Calculated properties

amorphous InGaZnO4 of low density (5.24 g/cm³), O atom (bonded to 1 In, 2 Ga and 1 Zn; 3.89 Å from the defect) at interstitial H (charge +1; as a hydroxyl; nearest metals Ga at 2.4 Å, Zn at 2.5 Å, In at 2.9 Å, Zn at 2.9 Å and Zn at 3.0 Å)
functional: LAK on r2SCAN geometries
remark: such values missed their lab check; a learned potential made the glass; includes a lasting rearrangement of the glass; the sign means little, as η is near 1
quadrupole coupling C_Q of ¹⁷O: -2.44 MHz